First-principles data

r²SCAN+rVV10 predicts that the (10-10) surface of WCoGe (P-62m) (15.6 Å film) has a net magnetic moment μ of 0.53 μB per atom.

DFT-PBEsol predicts that Fe4Zn3 (I4/mmm) has a net magnetic moment μ of 1.12 μB per atom.